Formula & Symmetry & System & Functional & Minimum distance between the two mercury atoms [Å] \\
\hline
Hg2B23P10As10Sb5 & P1 & dopant pair: middle & r²SCAN & 3.954 \\
HgAl5Nb6Hf3 & Cmmm & pair in the close arrangement & r²SCAN & 2.699 \\